| crystal | symmetry | system | functional | remark | result |
|---|---|---|---|---|---|
| β-silicon nitride | P6_3/m, no. 176 | Ge at the Si position paired with a N monovacancy (GeSi–VN), on the N site with 3 Si neighbours at a mean 1.73 Å, net spin 0 μB at charge +1 and 1 μB at charge 0, in a metastable form at charge +1 | DD-r²SCAN + one-dimensional multiphonon theory with HSE06 coupling | such values missed their lab check badly, and real capture can be far faster | direct multiphonon-emission cross section for valence-band hole capture at room temperature, q = 0 8.3e-24 cm² |
| monoclinic hafnium oxide | - | Pd at the Hf position (PdHf), net spin 1 μB at charge -1 and 0 μB at charge -2, in a metastable form at charge -2 | HISS + one-dimensional multiphonon theory with HSE06 coupling | a lower electronic state was found; such values missed their lab check badly, and real capture can be far faster | direct multiphonon electron capture cross-section at room temperature, charge state -1 3.4e-23 cm² |